Calculated properties

PBEsol run on one copper adatom on a 1×1 commensurate silver overlayer two atomic layers thick on Pt(111) (remark: the added element's arrangement is assumed) finished: distance to the nearest Ag atom (at the easiest hop's saddle) = 2.46 Å, height above the clean surface's outermost atom (at the easiest hop's saddle) = 1.88 Å, Bader charge (at the easiest hop's saddle) = 0.09 e, magnitude of its Hirshfeld spin moment (at the easiest hop's saddle) = 0.00 μB
r2SCAN+rVV10 run on single Mg adatom on the Ag(100) surface finished: distance to the nearest Ag atom (at the easiest hop's saddle) = 2.65 Å, height above the clean surface's outermost atom (at the easiest hop's saddle) = 2.19 Å, Bader charge (at the easiest hop's saddle) = 0.81 e, magnitude of its Hirshfeld spin moment (at the easiest hop's saddle) = 0.00 μB